With PBE0-D3(BJ), we obtain for gaseous [GeI2]2 a shortest center-to-ligand Ge-I distance of 2.580 angstrom, a largest Ge-I separation between central Ge and a ligand I of 2.807 angstrom, an IAO atomic charge at the Ge center of 0.23 e, a q(Ge) of the central atom from Bader analysis of 0.77 e and a distance between the two central atoms of 3.548 angstrom.